Computed values

We ran DFT-HSE06 on Am2VO4 (I4/mmm) and found that its size of the largest magnetic moment inside any americium atomic sphere is 5.67 μ_B and its size of the largest magnetic moment inside any vanadium atomic sphere is 1.45 μ_B. When ZnPtCoHf (F-43m, cubic) is calculated with DFT-r2SCAN, the PDOS(E_F) of hafnium 5d orbitals per eV per atom of Hf is 0.48, the PDOS(E_F) of cobalt 3d orbitals per eV per atom of Co is 0.20, the PDOS(E_F) of platinum 5d orbitals per eV per atom of Pt is 0.13 and the PDOS(E_F) of zinc 3d orbitals per eV per atom of Zn is 0.009. When Cs4BiH (C2/c) is calculated with r²SCAN+rVV10, the absolute value of the nuclear quadrupole coupling constant of hydrogen is 0.0029 MHz and the highest nuclear quadrupole resonance frequency of hydrogen is 0.0024 MHz. When Ca4Au3 (R-3m) is calculated with DFT-r2SCAN, the CIE L* is 87, the CIE 1976 a* coordinate is -5, the color parameter b* is 31 and the chroma (C*_ab) is 32. When Ba7H12I2 (P-6, hexagonal) is calculated with DFT-r2SCAN, the electron density-of-states effective mass is 3.7 m₀, the 300 K effective density of conduction-band states N_C is 1.8e+20 per cm³, the energy offset of the second conduction band from the first is 0.02 eV, the effective hole mass is 1.8 m₀, the hole DOS mass m_dh is 3.3 m₀ and the effective valence band density of states (300 K) is 1.5e+20 per cm³. We ran r²SCAN+rVV10 on OsOF5 (Pna2_1, orthorhombic) and found that its electron effective mass along the c axis is 21 m₀, its electron effective mass along b is 27 m₀ and its m_e* along a is 36 m₀. When Mg6LaSr5 (Immm, orthorhombic) is calculated with DFT-r2SCAN, the bandwidth of hyperbolic dispersion is 0.00 eV and the mean ε2 over 800–2500 nm (interband only, no Drude term) is 27. We ran DFT-r2SCAN on Ti4C2SbS (P-6m2, hexagonal) and found that its elastic constant C11 is 268 GPa, its elastic constant C12 is 125 GPa, its elastic constant C13 is 95.3 GPa, its elastic constant C33 is 302 GPa and its elastic constant C44 is 116 GPa. We ran r²SCAN+rVV10 on Ba2OBrF (P3m1, trigonal) and found that its principal component of the electric field gradient at the oxygen site is -1.46 ×10²¹ V/m², its electric field gradient asymmetry η at the oxygen nucleus is 0.00, its absolute value of the nuclear quadrupole coupling constant of oxygen is 0.907 MHz, its highest nuclear quadrupole resonance frequency of oxygen is 0.272 MHz, its principal component of the electric field gradient at the bromine site is 3.29 ×10²¹ V/m² and its electric field gradient asymmetry η at the bromine nucleus is 0.00. When PuNa4O5 (I4/m, tetragonal) is calculated with DFT-r2SCAN, the electron density-of-states effective mass is 14 m₀, the 300 K effective density of conduction-band states N_C is 1.4e+21 per cm³, the separation between the lowest conduction band and the next one of the same spin is 0.13 eV, the hole DOS mass m_dh is 29 m₀, the effective valence band density of states (300 K) is 3.8e+21 per cm³ and the spacing between the uppermost valence band and the next one of like spin is 0.75 eV. We ran DFT-r2SCAN on LaAs5 (P21/m) and found that its principal component of the electric field gradient at the lanthanum site is -8.44 ×10²¹ V/m², its electric field gradient asymmetry η at the lanthanum nucleus is 0.79, its absolute value of the nuclear quadrupole coupling constant of lanthanum is 42.0 MHz and its highest nuclear quadrupole resonance frequency of lanthanum is 8.41 MHz. We ran DFT-r2SCAN on Zn3AuAg4Sr2 (P-4m2, tetragonal) and found that its reflectivity for light of wavelength 450 nm is 77 %, its reflectivity for light of wavelength 550 nm is 78 %, its reflectivity for light of wavelength 633 nm is 76 % and its reflectivity for light of wavelength 650 nm is 75 %. When Ta2CuS4 (P3m1, trigonal) is calculated with r²SCAN+rVV10, the interband imaginary permittivity ε″ at 3 eV is 8.3 and the interband imaginary permittivity ε″ at 5 eV is 10. We ran r²SCAN+rVV10 on InBaTe2 (P2_1/c, monoclinic) and found that its plasma frequency ω_p is 1.58 eV, its v_F,rms is 5.44 ×10⁵ m/s, its ρ·λ is 118 ×10⁻¹⁶ Ω m², its lowest Drude plasma frequency is 0.33 eV, its maximum Drude plasma frequency is 2.66 eV and its ρ_0λ along the best axis is 43.2 ×10⁻¹⁶ Ω m². We ran DFT-r2SCAN on IrHgTlF6 (P-31c, trigonal) and found that its conduction-band effective mass is 1.90 m₀. We ran DFT-r2SCAN on NbBiO4 (Cmc2_1, orthorhombic) and found that its energy spacing of the two uppermost valence bands is 0.02 eV.